- ZnF2(110), reaction Zn* + NMe3(g) → Zn(NMe3)* at a top Zn atom (originally bonded to 5 F), 1.65 nm² cell: HSE06-D3(BJ)//r²SCAN+rVV10 (remark: not checked against measurements) reaction energy of the ligand's uptake -1.53 eV
- GaAs, oxygen–nitrogen defect pair (O_As–N_As), charge 0, spin 1/2, about Cs symmetry, nucleus: Ga with 1 N at 2.07 Å and 2 As at 2.55 Å, with the most spin: r²SCAN on HSE06 geometries (remark: this charge is never the stable one; the isotropic part lacks core polarization; in a test radical the isotropic part was over 25% off the all-electron value) isotropic ⁶⁹Ga hyperfine coupling a 2258 MHz, axial ⁶⁹Ga hyperfine coupling b (A∥ = a + 2b) 71.1 MHz
- C (#227), substitutional vanadium, overall spin moment 1 μB when the defect charge is 0, 2 μB when it is -1: HSE transition level above valence band (0/-1) 3.00 eV, transition level below conduction band (0/-1) 2.29 eV
- Mo (#229), pair of substitutional silicon (replacing molybdenum) and interstitial carbon atoms, pair at 1.82 Å in a cell of 108 lattice sites, no bridging host atoms, 5 Mo in the first shell of C: r²SCAN change in the relaxation volume on pairing -2.2 Å³, largest displacement of a host atom 0.26 Å, Bader charge of Si 0.38 e, shortest Si-Mo distance 2.56 Å, displacement of Si off the lattice site 0.40 Å, Bader charge of C -1.90 e